Task: estimate the PET-MAD-S 1.6 (machine-learned potential) result for an Au₅Ag₂(001) slab (C2/c) (11.2 Å thick film).
Answer: γ_surf 1.0 J/m²

Q: What does PET-OMat-S (machine-learned potential) give for a VNiGe(001) slab (P2₁/m) (6.7 Å thick film)?
A: The γ_surf is 1.2 J/m².

Task: estimate the HISS result for the (010) surface of Sr2AlGeP (P21/m) (8.5 Å film) (remark: doubtful: it includes the strain energy of another functional's geometry).
Answer: γ_surf 0.7 J/m²

Q: What does r²SCAN give for the (100) surface of Ba2Sr3Pd (Immm) (8.8 Å film)?
A: The γ_surf is 0.5 J/m².

Task: estimate the GGA-PBEsol result for a MgPt₂Si₂(010) slab (C2/m) (6.8 Å thick film).
Answer: γ_surf 2.1 J/m²

Q: What does HSE give for a Mg₂La₈In(001) slab (C2/m) (7.6 Å thick film) (remark: doubtful: it includes the strain energy of another functional's geometry)?
A: The γ_surf is 0.9 J/m².

Q: What does MS1 give for an AgPb₂ClBr₄(100) slab (C2/m) (11.9 Å thick film) (remark: doubtful: it includes the strain energy of another functional's geometry)?
A: The γ_surf is 0.1 J/m².

Task: estimate the r²SCAN+rVV10 result for a CsFeGaF₆(112̄0) slab (P312) (8.1 Å thick film) (remark: doubtful: it includes the strain energy of another functional's geometry).
Answer: γ_surf 0.5 J/m²

Task: estimate the HISS result for a CaSn₂S₅(010) slab (P1̄) (12.8 Å thick film) (remark: doubtful: it includes the strain energy of another functional's geometry).
Answer: γ_surf 0.4 J/m²

Q: What does r²SCAN give for the (110) surface of PdTl2Cl6 (Fm-3m) (13.7 Å film)?
A: The γ_surf is 0.1 J/m².

Q: What does SevenNet-0 (machine-learned potential) give for a La₂Pd₆B(0001) slab (R3̄m) (5.1 Å thick film) (remark: doubtful)?
A: The γ_surf is 0.7 J/m².

Q: What does r²SCAN give for a Ti₄CuGa₅(110) slab (P4/m) (4.4 Å thick film)?
A: The γ_surf is 2.1 J/m².

Q: What does HISS give for a Sc₂Te₃(010) slab (Immm) (14.4 Å thick film) (remark: doubtful: it includes the strain energy of another functional's geometry)?
A: The γ_surf is 0.3 J/m².

Task: estimate the r²SCAN result for a LaPt₄Zn₂Al(101̄0) slab (R3̄m) (3.7 Å thick film).
Answer: γ_surf 1.4 J/m²

Q: What does PET-MAD-S 1.6 (machine-learned potential) give for the (010) surface of IrIn3 (Pnma) (4.2 Å film)?
A: The γ_surf is 1.0 J/m².

Q: What does r²SCAN give for the (001) surface of KTcO3 (P21/m) (13.0 Å film) (remark: doubtful: it includes the strain energy of another functional's geometry)?
A: The γ_surf is 0.1 J/m².

Q: What does r²SCAN give for the (11-20) surface of YScAu2Ga2 (P-3m1) (6.6 Å film)?
A: The γ_surf is 1.6 J/m².

Task: estimate the r²SCAN result for a Ta₂MoN₃(112̄0) slab (P6̄m2) (8.7 Å thick film).
Answer: γ_surf 2.7 J/m²

Q: What does r²SCAN+SOC give for an InAl₂P₂Sb(112̄0) slab (P3m1) (4.1 Å thick film)?
A: The γ_surf is 0.5 J/m².

Q: What does HSE give for a PtSi(110) slab (I4/mcm) (11.6 Å thick film) (remark: doubtful: it includes the strain energy of another functional's geometry)?
A: The γ_surf is 0.9 J/m².

Q: What does HSE give for the (001) surface of Ta6W5Al (Immm) (6.8 Å film) (remark: doubtful: it includes the strain energy of another functional's geometry)?
A: The γ_surf is 3.4 J/m².

Q: What does r²SCAN+rVV10 give for an ordered Hg₀.₄Zn₀.₆S(100) slab (Imm2) (5.9 Å thick film) (remark: doubtful: it includes the strain energy of another functional's geometry)?
A: The γ_surf is 0.5 J/m².

Q: What does r²SCAN give for a FrTl₂Cl₃(100) slab (I4/mmm) (4.7 Å thick film)?
A: The γ_surf is 0.1 J/m².

Task: estimate the LDA result for a LaAgOSe(100) slab (P4/nmm) (8.2 Å thick film) (remark: doubtful: it includes the strain energy of another functional's geometry).
Answer: γ_surf 0.9 J/m²